Computed values

Ba10MnRu4O20 (I4/mmm) by r²SCAN+U => 298 K rms displacement ⟨u_c²⟩^(1/2) of oxygen atoms 0.090 Å, rms thermal displacement of O atoms normal to the c axis at 298 K 0.088 Å
Ho₂NiB₄O₁₀ (P2₁/c, monoclinic) by r²SCAN+U => square root of the a-axis mean-square displacement of Ho at 298 K 0.059 Å, RMS atomic displacement (Ho, b axis, 298 K) 0.054 Å, 298 K rms displacement ⟨u_c²⟩^(1/2) of holmium atoms 0.052 Å, square root of the a-axis mean-square displacement of Ni at 298 K 0.055 Å, RMS atomic displacement (Ni, b axis, 298 K) 0.065 Å, 298 K rms displacement ⟨u_c²⟩^(1/2) of nickel atoms 0.054 Å
Ca₄HoO(BO₃)₃ (Cm, monoclinic) by r2SCAN => square root of the a-axis mean-square displacement of B at 298 K 0.081 Å, RMS atomic displacement (B, b axis, 298 K) 0.084 Å, 298 K rms displacement ⟨u_c²⟩^(1/2) of boron atoms 0.082 Å, square root of the a-axis mean-square displacement of O at 298 K 0.104 Å, RMS atomic displacement (O, b axis, 298 K) 0.115 Å, 298 K rms displacement ⟨u_c²⟩^(1/2) of oxygen atoms 0.104 Å
Cs₄CaNi₃F₁₂ (R3̄m, rhombohedral) by r²SCAN+U => 298 K rms displacement ⟨u_c²⟩^(1/2) of cesium atoms 0.125 Å, rms thermal displacement of Cs atoms normal to the c axis at 298 K 0.113 Å, 298 K rms displacement ⟨u_c²⟩^(1/2) of calcium atoms 0.085 Å, rms thermal displacement of Ca atoms normal to the c axis at 298 K 0.086 Å, 298 K rms displacement ⟨u_c²⟩^(1/2) of nickel atoms 0.080 Å, rms thermal displacement of Ni atoms normal to the c axis at 298 K 0.091 Å
Sm₃ReO₇ (Amm2, orthorhombic) by r2SCAN => square root of the a-axis mean-square displacement of Sm at 298 K 0.067 Å, RMS atomic displacement (Sm, b axis, 298 K) 0.067 Å, 298 K rms displacement ⟨u_c²⟩^(1/2) of samarium atoms 0.085 Å, square root of the a-axis mean-square displacement of Re at 298 K 0.049 Å, RMS atomic displacement (Re, b axis, 298 K) 0.057 Å, 298 K rms displacement ⟨u_c²⟩^(1/2) of rhenium atoms 0.072 Å
europium(II) bromide (P4/n, tetragonal) by r²SCAN+rVV10 => 298 K rms displacement ⟨u_c²⟩^(1/2) of europium atoms 0.126 Å, rms thermal displacement of Eu atoms normal to the c axis at 298 K 0.123 Å, 298 K rms displacement ⟨u_c²⟩^(1/2) of bromine atoms 0.134 Å, rms thermal displacement of Br atoms normal to the c axis at 298 K 0.128 Å
RuNbO₄ (I4₁md, tetragonal) by r2SCAN => 298 K rms displacement ⟨u_c²⟩^(1/2) of ruthenium atoms 0.053 Å, rms thermal displacement of Ru atoms normal to the c axis at 298 K 0.053 Å, 298 K rms displacement ⟨u_c²⟩^(1/2) of niobium atoms 0.060 Å, rms thermal displacement of Nb atoms normal to the c axis at 298 K 0.067 Å, 298 K rms displacement ⟨u_c²⟩^(1/2) of oxygen atoms 0.066 Å, rms thermal displacement of O atoms normal to the c axis at 298 K 0.076 Å
ZnNiSnO₄ (Imma, orthorhombic) by r²SCAN+U => square root of the a-axis mean-square displacement of Zn at 298 K 0.075 Å, RMS atomic displacement (Zn, b axis, 298 K) 0.074 Å, 298 K rms displacement ⟨u_c²⟩^(1/2) of zinc atoms 0.074 Å, square root of the a-axis mean-square displacement of Ni at 298 K 0.066 Å, RMS atomic displacement (Ni, b axis, 298 K) 0.067 Å, 298 K rms displacement ⟨u_c²⟩^(1/2) of nickel atoms 0.065 Å